Σ7(123) GB of Mo containing two Mo vacancies (spacious site and tight site) by r2SCAN (our DFT code, on a learned potential's structure) => GB resistance-area product (RA) 0.807 fΩ m²
Σ3(111) copper grain boundary modeled in a 2-fold supercell with an interstitial oxygen impurity at site 3 by r2SCAN (our DFT code, on a learned potential's structure, mesh ang: 28, transmission mesh ang: 130) => GB resistance-area product (RA) 1.180 fΩ m²
a Σ11(332) grain boundary in W with S in hole 2 and O in hole 3 by LDA (CP2K, on a learned potential's structure) => GB resistance-area product (RA) 1.666 fΩ m²
a Σ5(310) grain boundary in Cu with S in hole 1 by r2SCAN (our DFT code, on a learned potential's structure) => GB resistance-area product (RA) 0.926 fΩ m²
Ru (11-23) GB with V_Ru (loose site) + V_Ru (tight site) by LDA (CP2K, on a learned potential's structure, grid ry: 600, mesh ang: 28, transmission mesh ang: 130) => GB resistance-area product (RA) 0.749 fΩ m²
a (11-23) grain boundary in Ru with S in hole 2 and S for its tight atom by r2SCAN (CP2K, on a learned potential's structure, mesh ang: 28, transmission mesh ang: 130) => GB resistance-area product (RA) 0.964 fΩ m²
Σ27(115) grain boundary in Cu with a vacancy at the loose site by r2SCAN (our DFT code, on a learned potential's structure, mesh ang: 28, transmission mesh ang: 130) => GB resistance-area product (RA) 0.406 fΩ m²
Co Σ9(221) GB (2× supercell) with interstitial S at site 1 and substitutional O at the small-volume site by r2SCAN (our DFT code) => GB resistance-area product (RA) 1.252 fΩ m²
a (31-40) grain boundary in Ru with S in hole 1 and O in hole 3 by LDA (CP2K, on a learned potential's structure, mesh ang: 28, transmission mesh ang: 130) => GB resistance-area product (RA) 1.000 fΩ m²
(20-21) grain boundary of ruthenium whose interstitial holes 1 and 2 are both filled by C by r2SCAN (our DFT code, on a learned potential's structure, cutoff ev: 520, mesh ang: 32, transmission mesh ang: 160) => GB resistance-area product (RA) 0.855 fΩ m²
Σ3 (110) twist boundary in tungsten with nitrogen replacing the host atom at the compressed site by r2SCAN (our DFT code, on a learned potential's structure) => GB resistance-area product (RA) 1.721 fΩ m²
O-doped Ru (10-12) GB (substitutional, loose site) by r2SCAN (our DFT code, on a learned potential's structure) => GB resistance-area product (RA) 0.639 fΩ m²
a Σ19(116) grain boundary in Mo with S for its roomy atom by LDA (SIESTA, on a learned potential's structure, basis: double-ζ polarised, mesh ang: 28, transmission mesh ang: 130) => GB resistance-area product (RA) 0.829 fΩ m²
P-doped Ir Σ3(111) GB (substitution at the open site, 2-fold cell) by r2SCAN (our DFT code, on a learned potential's structure) => GB resistance-area product (RA) 0.648 fΩ m²
a Σ3(112) grain boundary in W with S in hole 1 by r2SCAN (CP2K, on a learned potential's structure, mesh ang: 28, transmission mesh ang: 130) => GB resistance-area product (RA) 2.406 fΩ m²
Σ3(112) grain boundary in W with H at interstitial sites 1 and 3 by LDA (CP2K, on a learned potential's structure, f shell: True) => GB resistance-area product (RA) 1.098 fΩ m²
Cu Σ5(310) grain boundary co-doped with one C atom in void 1 and one S atom in place of Cu at the roomy site by LDA (SIESTA, on a learned potential's structure, single-ζ) => GB resistance-area product (RA) 1.155 fΩ m²
Σ9(114) tungsten bicrystal with fluorine occupying grain-boundary interstice 1 by r2SCAN (CP2K, on a learned potential's structure, mesh ang: 28, transmission mesh ang: 130) => GB resistance-area product (RA) 1.650 fΩ m²
Σ11(113) GB in Rh with substitutional Si at the compressed site by r2SCAN (CP2K, on a learned potential's structure, mesh ang: 28, transmission mesh ang: 130) => GB resistance-area product (RA) 0.709 fΩ m²
Σ19(331) Rh grain boundary with Si at interstitial site 2, B at interstitial site 3, B at the loose substitutional site and Si at the tight substitutional site in a 2-fold supercell by LDA (CP2K, on a learned potential's structure) => GB resistance-area product (RA) 0.95 fΩ m²